First-principles data

We ran DFT-PBEsol on BaMgAg2Ga (space group Imm2) (remark: without LO-TO splitting) and found that its highest optical phonon frequency at Γ is 217 cm-1.
When alpha-TiCr2 (+3% biaxial strain in the (001) plane) is calculated with optB86b-vdW (remark: without LO-TO splitting), the highest optical phonon frequency at Γ is 400 cm-1.
When AgCuMn2O4 (space group P-6m2) is calculated with PET-OMat-S (machine-learned potential) (remark: not the ground state; without LO-TO splitting), the highest optical phonon frequency at Γ is 613 cm-1.
When GaAl3N4 (space group P3m1) (-1.2% uniaxial strain along [0001]) is calculated with DFT-PBEsol (remark: without LO-TO splitting), the highest optical phonon frequency at Γ is 814 cm-1.